## LaYO$_3$ in P$\bar{6}$m2, No. 187, -0.8% biaxial strain in the (0001) plane
DFT (PBEsol) results
hole mass (harmonic mean over directions): 1.565 m_e
energy relative to the unstrained cell: 1.808 meV/atom
mean in-plane stress, positive in tension: -1.706 GPa

## RbLiHgTe$_2$ in I$\bar{4}$m2, No. 119
DFT (PBEsol) results
remark: without LO-TO splitting
highest zone-center phonon frequency: 276 cm-1

## MnCo$_7$ in Fm$\bar{3}$m, No. 225, at 9 GPa
LDA+SOC results
net magnetic moment: 0.93 μB/atom

## Co$_2$Pt$_2$Ni in Imm2, No. 44
DFT (PBEsol) results
volume: 12.5 Å³/atom

## Sr$_2$UCdO$_6$ in Fm$\bar{3}$m, No. 225
DFT (PBEsol) results
formation energy: -2.63 eV/atom

## K$_5$PtCuO$_2$ in P4/mmm, No. 123, on the lattice of K5PtAuO2
DFT (PBEsol) results
shear modulus (Hill average): 12.59 GPa
Young's modulus (Hill average): 32.14 GPa
elastic constant C11: 48.75 GPa
elastic constant C12: 5.71 GPa
elastic constant C13: 8.99 GPa
elastic constant C33: 76.27 GPa

## La$_2$InTe in Cmcm, No. 63
r2SCAN+D3(BJ) results
density of states within about 0.2 eV of the Fermi level: 0.641 states/eV per atom

## Sn$_4$SeS$_3$ in Pm, No. 6
HSE06 hybrid DFT results
lattice constant a: 6.061 Å
lattice constant b: 4.053 Å
lattice constant c: 8.742 Å
density: 5.287 g/cm³
mean distance to the nearest neighbour: 2.646 Å
β of the conventional cell: 108.1 °